First-principles data

compound  symmetry  system  theory  remark  result
hydroxylated (-111) surface of monoclinic ZrO2, with 4.5 bridging OH groups per nm²  -  reaction C4H9O2* + H2O → C4H10O2 + OH* at a full inhibitor layer of butanal (bound by butanal + H* → C4H9O*; 3.0 per nm²), 1.33 nm² supercell  r2SCAN+rVV10  -  ZPE(TS) − ZPE(separated reactants) 0.09 eV
wurtzite AlN doped with 25% Sc on the cation sites  -  (0001) film with ε_xx = ε_yy = +1% in the film plane, one Al36Sc12N48 SQS supercell, all dipoles reversed together via the layered hexagonal structure  r²SCAN  -  P_sp (half the switching charge along c) 111.2 μC/cm²
wurtzite Al0.67Sc0.33N doped with 8.33% La on the cation sites  -  (0001) thin film under -2% biaxial strain, one quasirandom Al28Sc16La4N48 supercell  PBEsol  the same calculation in HSE06 missed its lab check  theoretical band gap (counting any defect levels) 2.6 eV
additional molybdenum atom in the amorphous Ta50C25N25 matrix  -  relaxed from the largest voids, site-averaged  r²SCAN  this method missed its lab check; a learned potential made the glass; the glass settled further at some sites; single hops understate the barrier to diffusion  lowest single-hop migration barrier 2.42 eV; E_sol(TS) of the lowest-barrier hop, ref. bulk Mo 2.72 eV
diamond cubic silicon  Fd-3m, no. 227  nearest-neighbor O_i–V_Si pair, energetically preferred configuration in each charge state  r²SCAN  one charge would lose its carrier to a band  trap level E_t − E_v (+/0) -0.13 eV; linear pressure coefficient of ε(+1/0) − E_VBM -53 meV/GPa; d[E_C − ε(+1/0)]/dP 35 meV/GPa
solid Cu(tfac)2  -  molecular crystal, space group P-1, 1 formula unit per primitive cell  rev-vdW-DF2  this method missed its lab check on differences between like compounds; probably too high, as the crystal has no thermal expansion or disorder; a very soft mode may overstate the entropy and pressure  solid-to-vapor entropy change at 1 bar and 298 K 260 J/(mol K)
clean W(110) surface  -  reaction C4H10O3P* + H2 → BuPO3H2 + H* at a full inhibitor layer of butylphosphonic acid (bound by BuPO3H2 → PC4H10O3* + ½ H2; 5.4 per nm²), 1.48 nm² supercell, gas pressure 10 Pa  transition-state theory on optB88-vdW//r2SCAN+rVV10  r2SCAN+rVV10 missed its lab check on layers' densities and losses; the loss may only thin the layer  log₁₀ of the net reaction rate per surface site (s⁻¹) at 150 °C, side reactions ignored -23.8; log₁₀ of the net reaction rate per surface site (s⁻¹) at 250 °C, side reactions ignored -17.1; log₁₀ of the net reaction rate per surface site (s⁻¹) at 350 °C, side reactions ignored -12.6; log₁₀ of the net reaction rate per surface site (s⁻¹) at 450 °C, side reactions ignored -9.4
α-SiO2(0001) (quartz) bearing 9.7 geminal Si-OH groups per nm²  -  ordered monolayer of the aminosilane C6H17NSi (O-H* + R-SiMe2(NMe2) → O-SiMe2R* + HNMe2, R = ethyl), molecular coverage 3.25 nm⁻², 2 per periodic cell  optB88-vdW on rev-vdW-DF2 geometries  this kind of calculation missed its lab check; such changes were mostly too negative  work function change upon coating (vacuum level shift, no band bending) -1.26 eV
amorphous 10:1:1 indium-gallium-zinc oxide  -  O atom (bonded to 4 In at 2.14 to 2.34 Å), pristine, quenched model 1  LAK on r2SCAN geometries  such values missed their lab check; a learned potential made the glass  ¹⁷O quadrupolar coupling constant C_Q 1.04 MHz
clean Ge(100)-p(2×2) with buckled dimers  -  reaction SiCl4 → SiCl3* + Cl*, 1.28 nm² supercell, gas pressure 10 Pa  transition-state theory on optB88-vdW//r2SCAN+rVV10  r2SCAN+rVV10 missed its lab check on sticking probabilities; a lower path may exist; the product can fall back, so it assumes a further step that takes 1 s; with estimated vibrations  log₁₀ of the net reaction rate per surface site (s⁻¹) at 150 °C, side reactions ignored 0.3; log₁₀ of the net reaction rate per surface site (s⁻¹) at 250 °C, side reactions ignored 0.5; log₁₀ of the net reaction rate per surface site (s⁻¹) at 350 °C, side reactions ignored 0.3; log₁₀ of the net reaction rate per surface site (s⁻¹) at 450 °C, side reactions ignored -1.2
O vacancy filled by one H in amorphous In-Ga-Zn oxide, In:Ga:Zn atomic ratio 2:3:1  -  total charge +1, r(H–In) = 1.77 Å, r(H–Zn) = 1.92 Å, r(H···O) = 2.61 Å to the nearest O  r²SCAN  a learned potential made the glass; this method's wavenumbers just missed their lab check  harmonic ν_max of H 1608 cm⁻¹; QTAIM charge of H -0.39 e
Ru(0001) clean surface  -  reaction F* + BF2* → BF3 (ligand's removal by a reducing agent's fragment; following BF3 → BF2* + F*; the grafted B is bonded to one Ru of the surface), 1.01 nm² surface cell  transition-state theory on rev-vdW-DF2//r2SCAN+rVV10  not checked against measurements  log10 of k in 1/s for the activated step at a temperature of 100 °C 9.6; log10 of k in 1/s for the activated step at a temperature of 200 °C 10.2; log10 of k in 1/s for the activated step at a temperature of 300 °C 10.6; log10 of k in 1/s for the activated step at a temperature of 400 °C 10.8
HfO2/SiO2 on strained Si0.75Ge0.25(001) lattice-matched in plane to Si  -  O atom (bonded to 1 P at 1.63 Å and 1 Si at 1.64 Å with an angle of 151°; bonded to the added P; at the Si0.75Ge0.25/SiO2 interface at the channel's lower face) at a Si dangling bond (backed by two Ge and one O) with P in place of the Si (charge 0; 0.3 Å into the Si0.75Ge0.25 from the Si0.75Ge0.25/SiO2 interface at the channel's lower face) in a stack  r2SCAN ΔSCF on HSE06 geometries  atoms' shifts narrowly missed their lab check; one small model of the interface; the alloy is an ordered stand-in  O 1s chemical shift relative to the same atom in the absence of the defect 0.17 eV
GaEt3 adsorbed on hydroxylated β-Ga2O3(010), with 5.8 terminal OH and 5.8 bridging OH per nm²  -  coverage 0.73 per nm², intact  r2SCAN+rVV10  -  length of the shortest adsorbate-to-surface Ga-O bond 2.12 Å; largest-magnitude change in Ga-C bond length on adsorption (signed) 0.024 Å; largest-magnitude change in C-H bond length on adsorption (signed) 0.010 Å
reaction Nb(CH3)3Cl2(g) + 6 SiH2I2(g) → NbSi2(s) + 3 SiI4(g) + SiCl2(g) + 9/2 H2(g) + 3 CH4(g)  -  -  CCSD(T) with measured sublimation enthalpies and rev-vdW-DF2's formation energy of the solid  -  ΔH_r at 298 K -3.83 eV
gas-phase reaction [Ga(NCO)3]2 → 2 Ga(NCO)3  -  -  ωB97M-V//PBE0-D3(BJ)  not checked against measurements  dissociation enthalpy (T = 298 K) 151.4 kJ/mol; free energy change ΔG for the reaction at 298 K, 1 bar 99 kJ/mol; free energy change ΔG for the reaction at 500 K, 1 bar 61 kJ/mol; free energy change ΔG for the reaction at 700 K, 1 bar 24 kJ/mol
gas-phase reaction AlHMe2 → AlHMe + Me  -  -  PBE0-D3(BJ)  not checked against measurements  enthalpy of bond dissociation at 298 K 331.8 kJ/mol; ΔS of reaction at T = 298 K and p = 1 bar 149 J/(mol K)
4H-SiC(0001), with one OH on each top Si atom  -  band of the antisymmetric deformation of CH3 bonded to Si (6 modes per cell) at the reacting site after the step O-H* + SiMe3(NMe2) → O-SiMe3* + HNMe2, 1.0 nm² cell  PBEsol  not checked against measurements; an idealized termination; the product may have lower forms  out-of-plane IR intensity per cell 7.9 km/mol
unsupported 8-cation-layer HfO2 (011) slab cleaved from the antipolar Pbca phase  -  indexing cell 10.0 Å × 5.2 Å × 5.0 Å, H2O uptake of 3 per 72 Å² per side  one-shot HSE06 on r2SCAN+rVV10 orbitals and geometries  not checked against measurements  E_rel w.r.t. monoclinic P21/c bulk and H2O(g) at 0 K 195.3 meV per cation; E_rel of the parent crystal (reference: bulk monoclinic P21/c) 56.9 meV per cation
amorphous In-Zn mixed oxide with a molar In-to-Zn ratio of 1:1  -  O atom (bonded to 2 In and 1 Zn; 3.03 Å from the defect) at interstitial H (charge -1; as H on metal; nearest metals In at 1.8 Å, Zn at 2.3 Å, Zn at 2.6 Å, Zn at 2.7 Å and In at 3.2 Å)  r²SCAN  such values missed their lab check; a learned potential made the glass; usually not the lowest form at this charge  ¹⁷O quadrupolar coupling constant C_Q 4.60 MHz; EFG asymmetry parameter η 0.64
amorphous InGaZnO4  -  O atom (bonded to 1 In and 3 Zn; 3.53 Å from the defect) at an O vacancy holding one H (charge -1; as H on metal; the missing O was bonded to 3 In and 1 Zn; nearest metals Zn at 1.6 Å, In at 2.0 Å, In at 2.3 Å, In at 2.5 Å and Ga at 3.6 Å)  HSE06 on r2SCAN geometries  such values missed their lab check; a learned potential made the glass; metals trap two of the electrons, and in HSE06 such forms are almost never as stable as charge +1  ¹⁷O quadrupolar coupling constant C_Q 3.30 MHz
Al3Y  P63/mmc  Al on Y's site  r²SCAN  -  relaxation volume in a 96-site supercell -10.3 Å3; QTAIM charge of the Al antisite atom 0.19 e
4H hexagonal PbTiO3  -  stress-free  LDA  not checked against measurements; functionals give different forms of the perovskite cell; functionals give different forms of the 4H hexagonal cell; the 4H hexagonal cell's phonons weren't tested  energy relative to perovskite 340.0 meV per formula unit
zero-bias MIM junction of FE Hf0.5Zr0.5O2(111) (Pca2_1) with Ru(0001) on both sides  -  6 cation planes thick, ordered alloy, hcp Ru strained to fit the film, abrupt single-domain model, polarization counted from cubic fluorite, with Si in place of all the outermost cations at its top interface  PBEsol with a finer k-mesh on r2SCAN+rVV10 geometries  not checked against measurements  E_up − E_down per unit area -0.08 J m⁻²
elementary step CH3O* → CH3* + O* at the Al/Sc-terminated (111) surface of Al3Sc  -  -  optB88-vdW//rev-vdW-DF2  not checked against measurements  reaction energy relative to isolated adsorbed species, without coadsorbate interactions -1.40 eV
F-doped silicon oxide (SiOF) with 7 at.% F (amorphous Si36F8O68 model)  -  reaction Si-F + H2 → Si-H + HF of one molecule with one Si-F bond, for a single site chosen for its low-energy product, bond length 1.58 Å, the Si under attack bound to 1 F and 3 O and the departing F to 1 Si  r2SCAN on r2SCAN+rVV10 geometries  not checked against measurements; the glass is a bond-switching model  initial-state energy (molecule next to the bond) referenced to the free gas and the bare glass 0.16 eV
O-site N dopant in amorphous InGaZnO (In/Ga/Zn = 5/1/6)  -  where the host O had bonds of 1.83 Å to Ga, 1.90 Å to Zn and 2.20 Å to In  HISS  a learned potential made the glass; not checked against measurements, and a related check on crystals missed; one site in one model  trap depth E_c − E_t (+/-) 0.33 eV; trap level E_t − E_v (+/-) 2.59 eV
gas-phase ligand exchange via proton transfer TaF5 + CH3CH(CH3)OH → Ta(CH3CH(CH3)O)F4 + HF  -  -  ωB97X-D3(BJ)  -  length of the reacting Ta–F bond in the first reactant 1.85 Å; MBO of the reacting Ta–F bond in reactant 1 1.07; Hirshfeld atomic charge on tantalum in reactant 1 1.04 e; length of the hydrogen–oxygen bond that reacts in the second reactant 0.96 Å; Mayer bond order of the second reactant's reacting hydrogen–oxygen bond 0.98
iridium (Ir)  Fm-3m, no. 225  self-supporting film (orientation (111), thickness 0.89 nm), thickness of 4 atomic planes  PBEsol on rescaled r2SCAN geometries  this method missed its lab check on elements' work functions  work function Φ 5.66 eV
RuO(OH) adsorbed on CsCl-type RuSi(110) with Ru/Si termination  -  -  rev-vdW-DF2  -  d(Ru_ads–Si_surf), shortest 2.33 Å; shortest adsorbate-surface Ru-Ru bond length 2.72 Å; d(O_ads–Ru_surf), shortest 2.02 Å; largest Ru-O bond length inside the adsorbate 2.02 Å; adsorbate O–H bond length 0.98 Å
amorphous 2:2:1 indium-gallium-zinc oxide  -  98 O atoms, pristine, quenched model 5  r²SCAN  not checked against measurements; a learned potential made the glass  initial-state O 1s BE shift vs. the overall O mean, averaged over the 6 atoms with 2 Ga and 1 Zn nearest neighbors -0.15 eV; site-averaged O 1s binding energy shift ΔE_B neglecting final-state effects for the 5 atoms with a first coordination shell of 3 Ga, relative to the overall O average 0.30 eV; initial-state O 1s BE shift vs. the overall O mean, averaged over the 13 atoms with 2 In and 1 Ga nearest neighbors -0.38 eV; initial-state O 1s BE shift vs. the overall O mean, averaged over the 4 atoms with 2 In and 2 Ga nearest neighbors 0.23 eV; mean initial-state ΔE_B(O 1s) of the 12 atoms bonded to 2 In, 1 Ga and 1 Zn (vs. mean of all O) 0.24 eV; initial-state O 1s BE shift vs. the overall O mean, averaged over the 3 atoms with 2 In and 1 Zn nearest neighbors -0.66 eV
Hf2 Pd1 Sb3  P-4m2, no. 115  r2SCAN-optimized geometry  LAK + Boltzmann transport with a constant mean free path  the same calculation in r2SCAN missed its lab check; so anisotropic that a polycrystal's value can lie far from the mean  295 K Hall concentration (unsigned, from the mean Hall coefficient) 1.18 ×10²² cm⁻³; μ_H/λ at 295 K (mean free path λ in nm) 2.63 cm²/(V s)